Calculated properties

crystal, system, theory, remark, result
hydrogen-covered germanium (001) 2×1 surface, "reaction AsH3(g) + H* → AsH2* + H2(g) (exchange with a surface group; the two bonds swap partners) at a surface Ge atom, surface supercell of 2.56 nm²", r2SCAN+rVV10, not checked against measurements, "ΔE‡ (from the adsorbed state) 1.83 eV; ETS relative to separated reactants 1.63 eV; Ea,rev (from adsorbed products) 2.16 eV; energetic span δE, max(Ej − Ei) with state j after state i, desorption included 1.83 eV"
hydroxylated (101) face of α-cristobalite (SiO2) bearing 4.9 Q³ silanols per nm², "etch step (*O)3SiF + H2O(g) → (*O)2SiF(OH) + *OH (H2O breaking the Si-O back bond; biaxially strained by +4%), in-plane cell area of 1.76 nm²", r2SCAN+rVV10, this method missed its lab check on barriers; a higher saddle may lie on the way; the reference surface relaxed to a lower form, barrier height ΔE‡ above the adsorbed pre-reaction complex 1.50 eV; TS energy relative to isolated reactants 0.81 eV; reverse barrier 0.81 eV
Si0.5Ge0.5(100)-(2×1) with one F per dimer atom, "etch step F2(g) → F (on a further Ge) + F (on a further Si), with the surface's Si-Ge and Ge-F parted, and Ge-F formed (the first reaction of F2 near the Si-Si back bond of (*Si)SiF3; once the site has reacted with 2 F2), near the site: one Si atom starts bonded to Si at 2.34, Si at 2.36, Si at 2.38, Ge at 2.40 Å, 1.22 nm² cell", rev-vdW-DF2//r2SCAN+rVV10, r2SCAN+rVV10 missed its lab check on barriers; another bond may react more easily; one random arrangement of the alloy; the saddle may be that of another motion, barrier height measured from the adsorbed state 0.06 eV; transition state energy with respect to the separated reactants -0.08 eV; reverse barrier 5.65 eV; overall barrier (largest rise from any state to a later one) 0.06 eV
Cl-covered Si(111), "reaction SiH4(g) + Cl* → SiH3* + HCl(g) (exchange with a surface group; the two bonds swap partners) at a surface Si atom, 1.15 nm² cell", HSE06-D3(BJ)//r2SCAN+rVV10 with a CCSD(T) cluster correction, not checked against measurements; a lower path may exist, "intrinsic activation energy (adsorbed state to transition state) 4.50 eV; TS energy relative to isolated reactants 4.34 eV; activation barrier for the reverse reaction, starting from the adsorbed products 3.93 eV; overall barrier height including desorption, max(Ej − Ei) over all states i and later states j 4.50 eV"
amorphous Si3N4 substrate covered with NH2 at 4.3 per nm² and NH at 4.3 per nm², "etch step (*N)SiF3 + HF(g) → *NH + SiF4(g) (HF breaking the last Si-N back bond, with a neighbouring group of the surface as the proton's relay; once the site has reacted with 2 HF), initial d(Si-F) = 1.57, 1.58, 1.59 Å and d(Si-N) = 1.68 Å at the reacting Si, 1.68 Å bond broken, cell area 1.16 nm²", r2SCAN+rVV10, "this method missed its lab check on barriers; a higher saddle may lie on the way; its edge-sharing tetrahedra may be unusually reactive; one patch of a glass that a learned potential made; one site of one small amorphous model; the reference surface relaxed to a lower form; the surface is metastable, as it has a lower form", "barrier height ΔE‡ above the adsorbed pre-reaction complex 0.53 eV; TS energy relative to isolated reactants -0.32 eV; back-reaction barrier from an intermediate 0.93 eV; maximum energy increase from any state to any later state along the reaction path, counting desorption 0.56 eV"
"α-phase Al2O3(0001) surface after hydroxylation, with an areal density of bridging OH of 15.3 nm⁻²", "reaction O-SiMe3* + [AlMe2(OiPr)]2 → O-Al2Me3(OiPr)2* + SiMe4 (inhibitor's displacement; following O-H* + SiMe3(NMe2) → O-SiMe3* + HNMe2; the grafted Si is bonded to one O of the surface), surface supercell of 1.37 nm²", ωB97M-V//r2SCAN+rVV10, not checked against measurements, "ΔE‡ (from the adsorbed state) 4.06 eV; ETS relative to separated reactants 2.95 eV; Ea,rev (from adsorbed products) 4.47 eV; energetic span δE, max(Ej − Ei) with state j after state i, desorption included 4.06 eV"
otherwise clean GaAs(110) under −3.0% in-plane strain, "reaction CH3* + H* → CH4(g) (recombinative desorption) at two bonded surface atoms (Ga-CH3 and As-H), surface supercell of 1.27 nm²", r2SCAN+rVV10, this method missed its lab check on barriers; a higher saddle may lie on the way, "activation energy 1.49 eV; Ea,rev (from adsorbed products) 1.89 eV"